Within r2SCAN+D3(BJ), Mg₂SeIBr (C2/m) is found to have a mean distance from I to its 3 nearest neighbours of 2.877 Å and a mean distance from Br to its 3 nearest neighbours of 2.671 Å.